Calculated properties

At the collision theory for hard spheres 5 Å across level, the gas-phase addition Ta((CH3)3CN)(N(CH3)2)3 + HI → Ta((CH3)3CNH)(N(CH3)2)3I (remark: not checked against measurements; no saddle was found, and the real rate may be far lower; may be far slower at low pressure) shows an upper limit to log₁₀ k at 100 °C (high-pressure limit, k in cm³ molecule⁻¹ s⁻¹) of -9.6, an upper limit to log₁₀ k at 200 °C (high-pressure limit, k in cm³ molecule⁻¹ s⁻¹) of -9.6, an upper limit to log₁₀ k at 300 °C (high-pressure limit, k in cm³ molecule⁻¹ s⁻¹) of -9.6 and an upper limit to log₁₀ k at 400 °C (high-pressure limit, k in cm³ molecule⁻¹ s⁻¹) of -9.5.
At the collision-limit rate theory on PW6B95-D3(BJ)//ωB97X-D3(BJ) level, the gas-phase ligand exchange Al(CH3)2Cl + AlH(CH3)2 → AlH(CH3)Cl + Al(CH3)3 (remark: not checked against measurements; no saddle was found, and the real rate may be far lower; the pair may be trapped as a complex) shows an upper limit to log₁₀ k at 100 °C (high-pressure limit, k in cm³ molecule⁻¹ s⁻¹) of -10.4, an upper limit to log₁₀ k at 200 °C (high-pressure limit, k in cm³ molecule⁻¹ s⁻¹) of -10.3, an upper limit to log₁₀ k at 300 °C (high-pressure limit, k in cm³ molecule⁻¹ s⁻¹) of -10.1 and an upper limit to log₁₀ k at 400 °C (high-pressure limit, k in cm³ molecule⁻¹ s⁻¹) of -10.1.
According to collision-limit rate theory on PBE0-D3(BJ)//ωB97X-D3(BJ), the gas-phase ligand-exchange reaction RhH(CO)4 + AlCl3 → RhCl(CO)4 + AlHCl2 (remark: not checked against measurements; no saddle was found, and the real rate may be far lower) has an upper limit to log₁₀ k at 100 °C (high-pressure limit, k in cm³ molecule⁻¹ s⁻¹) of -29.2, an upper limit to log₁₀ k at 200 °C (high-pressure limit, k in cm³ molecule⁻¹ s⁻¹) of -24.9, an upper limit to log₁₀ k at 300 °C (high-pressure limit, k in cm³ molecule⁻¹ s⁻¹) of -22.1 and an upper limit to log₁₀ k at 400 °C (high-pressure limit, k in cm³ molecule⁻¹ s⁻¹) of -20.1.
At the collision-limit rate theory on PW6B95-D3(BJ)//ωB97X-D3(BJ) level, the gas-phase ligand exchange ScCl3 + Si2H6 → ScHCl2 + SiH3SiH2Cl (remark: not checked against measurements; no saddle was found, and the real rate may be far lower) shows an upper limit to log₁₀ k at 100 °C (high-pressure limit, k in cm³ molecule⁻¹ s⁻¹) of -27.2, an upper limit to log₁₀ k at 200 °C (high-pressure limit, k in cm³ molecule⁻¹ s⁻¹) of -23.1, an upper limit to log₁₀ k at 300 °C (high-pressure limit, k in cm³ molecule⁻¹ s⁻¹) of -20.4 and an upper limit to log₁₀ k at 400 °C (high-pressure limit, k in cm³ molecule⁻¹ s⁻¹) of -18.5.